monoclinic CuBiO2 in #12
functional: GGA-PBEsol
harmonic average of the effective mass of holes over crystal directions: 1.712 m₀
Voigt–Reuss–Hill shear modulus: 17.18 GPa
polycrystalline Young's modulus (Hill): 47.27 GPa
Poisson's ratio (Voigt–Reuss–Hill average): 0.376
aggregate compressional wave velocity VP: 3.390 km s⁻¹

orthorhombic MgZn2S2Se in #44
functional: DFT-LDA
harmonic average of the effective mass of holes over crystal directions: 0.437 m₀